Calculated properties

[DFT-r2SCAN] NbP (space group I41md, No. 109), (110)-oriented surface, thickness t = 7.1 Å: work function = 3.9 eV
[DFT-PBEsol] MnFe3 (space group Cmmm, No. 65), (010)-oriented surface, thickness t = 3.9 Å (remark: doubtful): work function = 5.0 eV
[DFT-PBE] In4AlB3Sb4As4 (space group Imm2, No. 44): density = 5.391 g/cm³, mean distance to the nearest neighbour = 2.379 Å, lattice constant a = 8.027 Å, lattice constant b = 8.251 Å, lattice constant c = 12.14 Å, mean distance from Al to its 4 nearest neighbours = 2.568 Å
[DFT (LDA)] Al3P2As (space group P3m1, No. 156), (11-20)-oriented surface, thickness t = 9.8 Å: electron affinity = 4.9 eV
[DFT-PBEsol] Zn4SSe2Te (space group P3m1, No. 156), (11-20)-oriented surface, thickness t = 4.1 Å: electron affinity = 3.0 eV
[DFT-PBEsol] Sc3Ga2N5 (space group C2/m) (remark: without LO-TO splitting): highest zone-center phonon frequency = 606 cm⁻¹
[DFT-r2SCAN] wurtzite ZnS (space group P63mc): lattice constant a = 3.806 Å, lattice constant c = 6.245 Å [experiment: a = 3.82, c = 6.238 Å (wurtzite)]
[PET-OMat-S (machine-learned potential)] Y2ScGaN4 (space group R3m, No. 160), Pb_Ga defect, 1 out of 4: substitution energy = 2.5 eV
[r²SCAN+D3(BJ)] MoSTe (space group Cm, No. 8), Bi_Mo defect (next to 1 S and 5 Te), 25% Bi doping: lattice constant a = 30.08 Å, lattice constant b = 3.285 Å, lattice constant c = 5.835 Å, mean distance from the doped site to its 6 nearest neighbours = 2.961 Å, change in volume per atom = 7.545 %
[DFT-PBEsol] tiemannite (HgSe), (110)-oriented surface, thickness t = 20.0 Å: calculated band gap = 0.0 eV [experiment: bulk HgSe (F-43m): band gap 0.0 eV (zero-gap material)]
[DFT-PBEsol] Mg7La (space group P4/mmm, No. 123), at a (001) biaxial strain of +2%: lattice constant a = 5.069 Å, lattice constant c = 7.784 Å
[DFT (LDA)] TaN (space group P-6m2, No. 187), (11-20)-oriented surface, thickness t = 7.3 Å: work function = 4.6 eV [experiment: TaN (phase not stated): work function 4.3 eV (film, approximate, gate metal)]
[DFT-r2SCAN] β-MnB, (001)-oriented surface, thickness t = 8.1 Å: density of states within about 0.2 eV of the Fermi level = 0.503 states/eV per atom, spin polarisation near the Fermi level = -3.58 %, largest spin moment on one atom = 3.157 μB
[DFT-PBEsol] delta′-NbN (space group P63/mmc), (10-10) surface, 5.1 Å film: mean distance to the nearest neighbour = 2.117 Å, distance between the film's outermost nuclei = 3.788 Å, shortest distance between two atoms = 2.102 Å
[DFT-PBE] Pb3Sn2S4Se (space group Cm, No. 8), neutral Sn_Pb defect (site 3 of 3), 30-atom host supercell: mean outward shift of the defect site's first shell of neighbours = -0.041 Å, largest shift of a host atom = 0.090 Å
[DFT-PBE] B2 TiZn (space group Pm-3m, No. 221), (110)-oriented surface, thickness t = 4.4 Å: work function = 4.3 eV